Simulation summary

Calculations on the F–Ge complex (F_O–Ge_La) in hexagonal La2O3 [No. 164] (charge +1, spin 1/2, on the O site with 6 La at a mean 2.73 Å, about Cs symmetry, nucleus: O with 1 Ge at 1.93 Å and 3 La at 2.50 to 2.58 Å, 1.93 Å from the atom with the most spin) with DD-PBE0 on HSE06 geometries (remark: this charge is never the stable one) yield a ¹⁷O A_iso of -102 MHz, an anisotropic ¹⁷O hyperfine coupling constant b (A∥ = a + 2b) of -20.2 MHz, a ¹⁷O quadrupole coupling constant of -4.58 MHz and a Voronoi spin population of the atom of 0.139 electrons.

Calculations on F on O's site next to Hf on Ge's site in alpha-quartz GeO2 [P3121] (charge 0, spin 1/2, about C1 symmetry, nucleus: O with 1 Ge at 1.73 Å and 1 Hf at 1.93 Å, 3.39 Å from the atom with the most spin) with PBEsol on HSE06 geometries (remark: this charge is never the stable one) yield a ¹⁷O A_iso of -19.8 MHz, an anisotropic ¹⁷O hyperfine coupling constant b (A∥ = a + 2b) of -1.58 MHz, a ¹⁷O quadrupole coupling constant of -5.45 MHz and a Voronoi spin population of the atom of 0.026 electrons.

With DD-PBE0 on HSE06 geometries, we obtain for Hf on Al's site next to N on O's site in α-Al2O3 [R-3c] (charge +1, spin 1/2, about C1 symmetry, nucleus: O with 4 Al at 1.85 to 2.02 Å, 2.62 Å from the atom with the most spin) a ¹⁷O A_iso of -16.4 MHz, an anisotropic ¹⁷O hyperfine coupling constant b (A∥ = a + 2b) of -7.47 MHz, a ¹⁷O quadrupole coupling constant of 2.31 MHz and a Voronoi spin population of the atom of 0.042 electrons.

Calculations on the La–vacancy complex (La_Hf–v_O) in ordered Hf0.5Zr0.5O2 [No. 7] (polar orthorhombic phase, Hf and Zr in alternate (001) planes, charge 0, spin 1/2, on the O site with 2 Hf and 1 Zr at a mean 2.11 Å, about C1 symmetry, nucleus: O with 2 Hf at 2.08 to 2.33 Å and 2 Zr at 2.17 to 2.23 Å, 2.23 Å from the atom with the most spin) with HSE06 yield a ¹⁷O A_iso of -14.2 MHz, an anisotropic ¹⁷O hyperfine coupling constant b (A∥ = a + 2b) of -4.84 MHz, a Voronoi spin population of the atom of 0.079 electrons, a spin-up minus spin-down s occupation in the atom's PAW sphere of 0.002 electrons and a p-orbital spin population in the atom's PAW sphere of 0.018 electrons.

With HSE06, we obtain for the Ti–vacancy complex (Ti_Hf–v_O) in HfO2 [No. 29] (charge -1, spin 1/2, on the O site with 4 Hf at a mean 2.18 Å, about C1 symmetry, nucleus: O with 2 Hf at 2.00 to 2.07 Å and 1 Ti at 2.13 Å, 2.13 Å from the atom with the most spin) (remark: the electron may be partly the host's own) a ¹⁷O A_iso of 0.60 MHz, an anisotropic ¹⁷O hyperfine coupling constant b (A∥ = a + 2b) of -2.45 MHz, a ¹⁷O quadrupole coupling constant of 1.81 MHz, a quadrupolar asymmetry parameter η_Q of 0.57, a Voronoi spin population of the atom of 0.023 electrons and a p-orbital spin population in the atom's PAW sphere of 0.005 electrons.

With r2SCAN on HSE06 geometries, we obtain for W on Zr's site in monoclinic ZrO2 [P21/c] (charge +1, spin 1/2, about C1 symmetry, nucleus: O with 1 W at 1.91 Å and 2 Zr at 2.18 to 2.21 Å, 1.91 Å from the atom with the most spin) (remark: in a test radical the isotropic part was over 25% off the all-electron value) a ¹⁷O A_iso of -0.58 MHz and an anisotropic ¹⁷O hyperfine coupling constant b (A∥ = a + 2b) of -6.12 MHz.

With PBEsol on HSE06 geometries, we obtain for the Ge–Mg complex (Ge_Si–Mg_Si) in α-quartz SiO2 [No. 154] (charge -1, spin 1/2, about C1 symmetry, nucleus: O with 1 Si at 1.61 Å and 1 Ge at 1.74 Å, 2.86 Å from the atom with the most spin) (remark: HSE06, which gave the structure, may spread the hole too far) a ¹⁷O A_iso of 0.21 MHz, an anisotropic ¹⁷O hyperfine coupling constant b (A∥ = a + 2b) of -4.93 MHz, a ¹⁷O quadrupole coupling constant of -6.37 MHz and a Voronoi spin population of the atom of 0.028 electrons.

Calculations on Ca on Ga's site in β-Ga2O3 [C2/m] (charge +1, spin 1, on the Ga site with 6 O at a mean 2.00 Å, about C1 symmetry, nucleus: O with 2 Ga at 1.88 Å and 1 Ca at 2.24 Å, 3.45 Å from the atom with the most spin) with r2SCAN on HSE06 geometries (remark: in a test radical the isotropic part was over 25% off the all-electron value) yield a ¹⁷O A_iso of -48.6 MHz and an anisotropic ¹⁷O hyperfine coupling constant b (A∥ = a + 2b) of -41.1 MHz.

With HSE06, we obtain for substitutional vanadium on the Ti site in anatase TiO2 (charge -1, spin 1, about C2v symmetry, nucleus: O with 2 Ti at 1.85 to 1.93 Å and 1 V at 2.01 Å, 2.01 Å from the atom with the most spin, mean of 2 alike) a ¹⁷O A_iso of 1.69 MHz, an anisotropic ¹⁷O hyperfine coupling constant b (A∥ = a + 2b) of -0.91 MHz, a ¹⁷O quadrupole coupling constant of -1.01 MHz, a quadrupolar asymmetry parameter η_Q of 0.27, a Voronoi spin population of the atom of 0.028 electrons and a spin-up minus spin-down s occupation in the atom's PAW sphere of -0.001 electrons.

Calculations on the Nb–vacancy complex (Nb_Sn–v_Sn) in rutile SnO2 (charge -2, spin 1/2, about C1 symmetry, nucleus: O with 3 Sn at 2.07 to 2.08 Å, 2.62 Å from the atom with the most spin) with DD-PBE0 on HSE06 geometries yield a ¹⁷O A_iso of -12.9 MHz, an anisotropic ¹⁷O hyperfine coupling constant b (A∥ = a + 2b) of -12.0 MHz, a ¹⁷O quadrupole coupling constant of 5.79 MHz and a Voronoi spin population of the atom of 0.064 electrons.

With HSE06, we obtain for Al on Y's site next to N on O's site in cubic Y2O3 [Ia-3] (charge +2, spin 1/2, on the Y site with 6 O at a mean 2.28 Å, about C1 symmetry, nucleus: O with 4 Y at 2.24 to 2.34 Å, 3.07 Å from the atom with the most spin) a ¹⁷O A_iso of -2.63 MHz, an anisotropic ¹⁷O hyperfine coupling constant b (A∥ = a + 2b) of -1.73 MHz, a ¹⁷O quadrupole coupling constant of 0.72 MHz, a quadrupolar asymmetry parameter η_Q of 0.70, a Voronoi spin population of the atom of 0.009 electrons and a p-orbital spin population in the atom's PAW sphere of 0.007 electrons.

Calculations on the Ga–Ti complex (Ga_Mg–Ti_Mg) in B1 MgO (charge 0, spin 1/2, about C2v symmetry, nucleus: O with 5 Mg at 2.10 to 2.14 Å and 1 Ti at 2.11 Å, 2.11 Å from the atom with the most spin, mean of 2 alike) with r2SCAN on HSE06 geometries (remark: this charge is never the stable one; in a test radical the isotropic part was over 25% off the all-electron value) yield a ¹⁷O A_iso of -5.68 MHz and an anisotropic ¹⁷O hyperfine coupling constant b (A∥ = a + 2b) of -4.43 MHz.

With DD-PBE0 on HSE06 geometries, we obtain for substitutional Pt on the Ti site (Pt_Ti) in tetragonal TiSrO3 (charge +1, spin 1/2, about C1 symmetry, nucleus: O with 1 Pt at 1.93 Å, 1 Ti at 2.07 Å and 3 Sr at 2.64 to 2.78 Å, 1.93 Å from the atom with the most spin) (remark: some of the distortion may be the host's own) a ¹⁷O A_iso of -8.35 MHz, an anisotropic ¹⁷O hyperfine coupling constant b (A∥ = a + 2b) of -22.2 MHz, a ¹⁷O quadrupole coupling constant of -6.96 MHz and a Voronoi spin population of the atom of 0.138 electrons.

With r2SCAN on HSE06 geometries, we obtain for the La–Y complex (La_Zr–Y_Zr) in zircon (ZrSiO4) (charge 0, spin 1, about C1 symmetry, nucleus: O with 1 Si at 1.60 Å, 1 Y at 2.29 Å and 1 La at 2.40 Å, 5.61 Å from the atom with the most spin) (remark: the defect's images may have set the spin's place; in a test radical the isotropic part was over 25% off the all-electron value) a ¹⁷O A_iso of -16.3 MHz and an anisotropic ¹⁷O hyperfine coupling constant b (A∥ = a + 2b) of -25.1 MHz.

With DD-PBE0 on HSE06 geometries, we obtain for Ag on Zn's site next to N on O's site in wurtzite ZnO [P63mc] (charge 0, spin 1, about C1 symmetry, nucleus: O with 3 Zn at 1.95 to 1.96 Å and 1 Ag at 2.15 Å, 3.57 Å from the atom with the most spin) (remark: the ground state is unsure) a ¹⁷O A_iso of -10.7 MHz, an anisotropic ¹⁷O hyperfine coupling constant b (A∥ = a + 2b) of -8.00 MHz, a ¹⁷O quadrupole coupling constant of -0.96 MHz and a Voronoi spin population of the atom of 0.115 electrons.